crystal, space group, case, theory, remark, specific surface energy [J/m²], expt.
tetragonal Bi2O2Se(101) surface, #139, 3.7 Å thick, PBEsol, -, 0.42, -
orthorhombic Ge2N2O(010) surface, #36, 5.8 Å thick, MACE-MPA-0 (machine-learned potential), -, 1.41, -
CdZn2O3, P3m1, "(11-20) surface, 10.1 Å film", MACE-MPA-0 (machine-learned potential), -, 0.67, -
monoclinic WMoGe2Si2(100) surface, #12, 16.0 Å thick, optB86b-vdW, doubtful: it includes the strain energy of another functional's geometry, 2.13, -
rhombohedral CdZnO2(11-20) surface, #160, 6.9 Å thick, PBE, -, 0.61, -
trigonal Zn2SSe(11-20) surface, #156, 4.0 Å thick, PET-OMat-S (machine-learned potential), -, 0.24, -
Ni3Sn4, C2/m, "(001) surface, 15.0 Å film", PET-OMat-S (machine-learned potential), -, 0.84, -
low cristobalite (SiO2), -, "(100) surface, 12.7 Å thick", MACE-MPA-0 (machine-learned potential), -, 1.79, SiO2 (phase not stated): mean surface energy = 0.307 J/m² (silica)
monoclinic Sb4S3Te3(010) surface, #12, 4.1 Å thick, PET-MAD-S 1.6 (machine-learned potential), -, 0.08, -
C49 ZrSi2(001) surface, -, 7.3 Å thick, r²SCAN+rVV10, doubtful: it includes the strain energy of another functional's geometry, 1.78, -
rhombohedral RhCo(10-10) surface, #166, 6.1 Å thick, r2SCAN, doubtful: it includes the strain energy of another functional's geometry, 2.33, -
Hf2Ti7, Amm2, "(010) surface, 13.6 Å film", LDA, -, 2.34, -
tetragonal NiS(101) surface, #131, 11.4 Å thick, PET-OMat-S (machine-learned potential), -, 0.69, -
NiAs-type PtBi(11-20) surface, #194, 6.5 Å thick, PET-OMat-S (machine-learned potential), -, 0.52, -
tetragonal LaIrP(110) surface, #109, 7.3 Å thick, PET-OMAD-S (machine-learned potential), -, 1.14, -
wurtzite ZnTe(11-20) surface, -, 4.3 Å thick, BLYP, doubtful: it includes the strain energy of another functional's geometry, 0.10, "ZnTe (F-43m): surface energy = 0.56 J/m² ((110) face, fracture energy, fracture experiments)"
NaCl-type NaH(110) surface, -, 8.5 Å thick, r2SCAN, -, 0.53, -
LiAg2, P-3m1, "(0001) surface, 6.8 Å film", rSCAN, doubtful: it includes the strain energy of another functional's geometry, 0.73, -
orthorhombic Cd2HgSTe2(010) surface, #44, 6.7 Å thick, PBEsol, -, 0.27, -
tetragonal WNi(110) surface, #123, 3.7 Å thick, AM05, doubtful: it includes the strain energy of another functional's geometry, 3.15, -
marcasite-type RuAs2(100) surface, #58, 13.6 Å thick, r2SCAN, doubtful: it includes the strain energy of another functional's geometry, 2.22, -
trigonal CaMg2Bi2(11-20) surface, #164, 7.2 Å thick, PBE, -, 0.54, -
beta-brass (CuZn), -, "(110) surface, 18.8 Å thick", revPBE+D3(BJ), doubtful: it includes the strain energy of another functional's geometry, 2.19, -
monoclinic GeSi2N4(010) surface, #11, 7.4 Å thick, PBE, doubtful: it includes the strain energy of another functional's geometry, 2.39, -
GeSn2N4, P21/m, "(010) surface, 8.3 Å film", r²SCAN+D3(BJ), doubtful: it includes the strain energy of another functional's geometry, 1.95, -
KF, Fm-3m, "(001) surface, 16.0 Å film", WC, doubtful: it includes the strain energy of another functional's geometry, 0.17, -
rhombohedral InGaNSb(11-20) surface, #160, 3.9 Å thick, r2SCAN, -, 0.28, -
orthorhombic ZrTiPt2Si2(100) surface, #31, 3.8 Å thick, PET-MAD-S 1.6+D3(BJ) (machine-learned potential), -, 2.62, -
orthorhombic FeNi4(001) surface, #71, 6.1 Å thick, PW91, doubtful: it includes the strain energy of another functional's geometry, 2.30, -
GeSiO4, P-421m, "(100) surface, 8.7 Å film", r2SCAN, doubtful: it includes the strain energy of another functional's geometry, 1.25, -
orthorhombic Ga2AlAs3(010) surface, #44, 6.0 Å thick, PBE, doubtful: it includes the strain energy of another functional's geometry, 0.59, -
fcc Pd(111) surface, -, 20.1 Å thick, optB86b-vdW, doubtful: it includes the strain energy of another functional's geometry, 1.75, "Pd (fcc, Fm-3m): mean surface energy = 2.1 J/m²"